Calculated properties

Q: What does HSE give for antisite Ga on the As sublattice paired with a Si atom occupying an As lattice site in zinc-blende GaAs [F-43m, cubic] (charge +1, spin 1, about Cs symmetry, nucleus: Si with 4 Ga at 2.36 to 2.45 Å, part of the defect, 4.05 Å from the atom with the most spin) (remark: the ground state is unsure)?
A: The atomic spin population (Voronoi partitioning) is -0.001 electrons.

Task: estimate the HSE result for an In atom occupying a Hf lattice site paired with a Sc atom occupying a Hf lattice site in monoclinic HfO2 (charge -1, spin 1/2, about C1 symmetry, nucleus: Hf with 7 O at 2.02 to 2.28 Å, 4.63 Å from the atom with the most spin) (remark: a lower, rearranged state exists).
Answer: atomic spin population (Voronoi partitioning) 0.002 electrons and N_d↑ − N_d↓ in the atom's PAW sphere 0.001 electrons

Q: What does PBEsol on HSE06 geometries give for Tc on Zr's site in monoclinic ZrO2 [P21/c] (charge -3, spin 1, about C1 symmetry, nucleus: Zr with 7 O at 2.13 to 2.30 Å and 1 Tc at 2.71 Å, 2.71 Å from the atom with the most spin) (remark: this charge is never the stable one; the ground state is unsure)?
A: The atomic spin population (Voronoi partitioning) is -0.052 electrons.

Q: What does DD-PBE0 on HSE06 geometries give for Ge on Si's site next to Hf on Si's site in β-Si3N4 [P63/m] (charge -1, spin 1/2, about C1 symmetry, nucleus: Hf with 5 N at 2.00 to 2.66 Å, part of the defect and with the most spin) (remark: this charge is never the stable one)?
A: The atomic spin population (Voronoi partitioning) is 0.376 electrons.